Calculated properties

formula, symmetry, system, method, result
Ca4GeN4, "P21/c, no. 14", ε_biax = +1.5% in the (010) plane, PBEsol, "energy relative to the unstrained cell 3.999 meV/atom; mean in-plane stress, positive in tension 2.765 GPa"
BeZnO2, "P3m1, no. 156", ε_biax = -0.75% in the (0001) plane, PBE, "energy relative to the unstrained cell 0.846 meV/atom; mean in-plane stress, positive in tension -2.031 GPa"
molybdenum trioxide (MoO3), -, "freestanding sheet, uniaxial ΔL/L_0 = +1% along the in-plane direction orthogonal to a shortest lattice vector", MACE-MPA-0 (machine-learned potential), "energy relative to the unstrained cell 0.294 meV/atom; uniaxial stress, positive in tension 0.495 N/m"
InAlGa2N3P, "Pm, no. 6", "-3% (001) biaxial strain, out-of-plane dimension fixed", SevenNet-0 (machine-learned potential), "energy relative to the unstrained cell 18.59 meV/atom; mean in-plane stress, positive in tension -7.214 GPa"